First-principles data

| Crystal | Space group | Functional | Elastic modulus c$_{11}$ [GPa] | Elastic modulus c$_{12}$ [GPa] | Elastic modulus c$_{13}$ [GPa] | Elastic modulus c$_{33}$ [GPa] | Elastic modulus c$_{44}$ [GPa] | Elastic modulus c$_{66}$ [GPa] |
|---|---|---|---|---|---|---|---|---|
| Ti4NbPd3 | P4/mmm | r2SCAN | 184 | 166 | 98.1 | 256 | 44.8 | 76.0 |